Calculated properties

Heusler ScNi2Al
functional: DFT (r2SCAN)
Fermi-level density of states: 0.54 per eV per atom